Q: What does r²SCAN+rVV10 give for Tl2Sc2US6 in C2/m?
A: The modulus of the U atomic spin moment with SO coupling is 1.73 μB.

Q: What does r²SCAN+rVV10 give for Ba6AsN2Br3 in C2/m, #12?
A: The distance between the nearest barium and nitrogen atoms is 2.79 Å, the distance between the nearest barium and arsenic atoms is 3.16 Å and the distance between the nearest barium and bromine atoms is 3.29 Å.